Computed values

Nb(CH3)3Cl2 + SiH2 → Nb(SiH2CH3)(CH3)2Cl2 (insertion, gas phase) was studied in ωB97X-D3(BJ), where its Nb-C distance (reacting bond in the first reactant) equals 2.13 Å, its Nb-C Mayer bond order (reacting bond in the first reactant) equals 1.13 and its Hirshfeld charge on the Nb in the first reactant equals 0.79 e.
gaseous NbEtF4 was studied in PBE0-D3(BJ), where its Nb-C distance (centre to ligand) equals 2.130 Å, its shortest Nb-F distance (centre to ligand) equals 1.841 Å, its longest Nb-F distance (centre to ligand) equals 1.871 Å, its intrinsic atomic orbital charge on the central Nb equals 2.02 e and its Bader charge on the central Nb equals 2.85 e.
gaseous Nb(nPr)F4 was studied in PBE0-D3(BJ), where its Nb-C distance (centre to ligand) equals 2.128 Å, its shortest Nb-F distance (centre to ligand) equals 1.847 Å, its longest Nb-F distance (centre to ligand) equals 1.872 Å, its intrinsic atomic orbital charge on the central Nb equals 2.02 e and its Bader charge on the central Nb equals 2.85 e.
gaseous NbMeF4 was studied in PBE0-D3(BJ), where its Nb-C distance (centre to ligand) equals 2.125 Å, its shortest Nb-F distance (centre to ligand) equals 1.839 Å, its longest Nb-F distance (centre to ligand) equals 1.869 Å, its intrinsic atomic orbital charge on the central Nb equals 2.04 e and its Bader charge on the central Nb equals 2.88 e.